- hexagonal TaB2 [P6/mmm], keeping the CrB2 lattice: PBEsol electronic DOS in a window of about ±0.2 eV centered on the Fermi energy 0.206 states/eV per atom, ⟨vF⟩ 11.99 10⁵ m/s, G_VRH 405.9 GPa, Hill-averaged Young's modulus 1014 GPa, single-crystal elastic constant C11 1143 GPa, single-crystal elastic constant C12 350.2 GPa
- CdSnS [P3m1], +2.4% biaxial strain in the (0001) plane: LAK electronic DOS in a window of about ±0.2 eV centered on the Fermi energy 0.298 states/eV per atom, ⟨vF⟩ 6.421 10⁵ m/s
- anti-CdI2-type Ti2O [P-3m1], -3% [1-100] uniaxial strain: PBEsol electronic DOS in a window of about ±0.2 eV centered on the Fermi energy 0.368 states/eV per atom, ⟨vF⟩ 3.695 10⁵ m/s, ΔE vs. the undeformed cell 9.716 meV atom⁻¹, uniaxial tensile stress (negative in compression) -8.504 GPa
- monoclinic PtNiCo2Hf4 [Pm]: OFR2 electronic DOS in a window of about ±0.2 eV centered on the Fermi energy 0.709 states/eV per atom
- tetragonal HgAuY4 [P4/mmm], keeping the Y4AuZn lattice: PBEsol electronic DOS in a window of about ±0.2 eV centered on the Fermi energy 1.747 states/eV per atom, G_VRH 21.42 GPa, Hill-averaged Young's modulus 57.92 GPa, single-crystal elastic constant C11 90.84 GPa, single-crystal elastic constant C12 57.93 GPa, single-crystal elastic constant C13 58.64 GPa
- Sn2SeTe [Pmn21], on the lattice of Ge2SeTe: rev-vdW-DF2 electronic DOS in a window of about ±0.2 eV centered on the Fermi energy 0.090 states/eV per atom
- monoclinic VTi3B4 [Cm], uniaxial [100] strain of +1.5%, laterally clamped: TM electronic DOS in a window of about ±0.2 eV centered on the Fermi energy 0.480 states/eV per atom
- rhombohedral Al2Mo5C2N [R-3m], external pressure of 15 GPa: MS2 electronic DOS in a window of about ±0.2 eV centered on the Fermi energy 0.838 states/eV per atom
- monoclinic Pd3ZrGe2Si2 [Pm]: HSE06 electronic DOS in a window of about ±0.2 eV centered on the Fermi energy 0.228 states/eV per atom
- rhombohedral Ge2SiC [R-3m], external pressure of 0.5 GPa: MS0 electronic DOS in a window of about ±0.2 eV centered on the Fermi energy 0.158 states/eV per atom
- tetragonal CuRh4Sc5 [P4/mmm]: PBEsol electronic DOS in a window of about ±0.2 eV centered on the Fermi energy 0.436 states/eV per atom
- PtIr4Al5 [P4/m]: r2SCAN electronic DOS in a window of about ±0.2 eV centered on the Fermi energy 0.385 states/eV per atom
- hexagonal Ti3Nb2N5 [P-6m2]: r2SCAN electronic DOS in a window of about ±0.2 eV centered on the Fermi energy 0.231 states/eV per atom, spin polarisation near the Fermi level -61.07 %, highest spin magnetic moment among all atomic sites 0.702 μ_B
- LaScO [P4/nmm]: PBEsol electronic DOS in a window of about ±0.2 eV centered on the Fermi energy 1.253 states/eV per atom, G_VRH 20.39 GPa, Hill-averaged Young's modulus 54.18 GPa, single-crystal elastic constant C11 88.16 GPa, single-crystal elastic constant C12 45.09 GPa, single-crystal elastic constant C13 31.98 GPa
- orthorhombic Ga2CoTa [Cmcm]: HSE06 electronic DOS in a window of about ±0.2 eV centered on the Fermi energy 0.271 states/eV per atom, G_VRH 74.47 GPa, Hill-averaged Young's modulus 197.5 GPa, Hill-averaged Poisson ratio 0.326, longitudinal acoustic velocity (polycrystalline average) 5.062 km s⁻¹, aggregate shear-wave velocity VS 2.574 km s⁻¹
- rhombohedral Ni2SSe2 [R-3m], external pressure of 1.5 GPa: PBEsol electronic DOS in a window of about ±0.2 eV centered on the Fermi energy 0.605 states/eV per atom